First-principles data

| Compound | Symmetry | Case | Theory | Result |
|---|---|---|---|---|
| HfCeO4 | P2/c, no. 13 | temperature: 300 | r²SCAN | phonon thermal conductivity along the c axis at 300 K from r2SCAN Boltzmann transport calculations 5.24 W m-1 K-1 |
| VWO4 | Cmmm | - | r2SCAN+U | magnetization M 0.5 Bohr magnetons per atom |